## Hf$_6$MoSi (space group Pm$\bar{3}$, no. 200)
HSE06 results
density of states within about 0.2 eV of the Fermi level: 1.183 states/eV per atom

## MgSc$_2$TiO (space group P4/mmm, no. 123)
r2SCAN results
volume: 16.8 Å³/atom